First-principles data

Task: estimate the linear response in r2SCAN result for Zr4CN3 in #166.
Answer: e-ph coupling parameter λ from the r²SCAN meta-GGA 0.67